bare C54-TiSi2(001) versus amorphous SiO2 with 4.1 OH per nm², initial uptake of bis(cyclopentadienyl)dihydridomolybdenum with no inhibitor, precursor at 10 Pa | transition-state theory on r2SCAN+rVV10 (no better than guessing on published processes) (remark: this method missed its lab check on sticking probabilities; first steps on ideal surfaces, not a film's selectivity; one patch of a glass that a learned potential made; the slab has a lower form; this approach missed its lab check on selectivity; uptake on SiO2 may be too high; uptake on TiSi2(001) may be too high) | log10(rate on TiSi$_{2}$(001) / rate on SiO$_{2}$) at 350 °C 6.5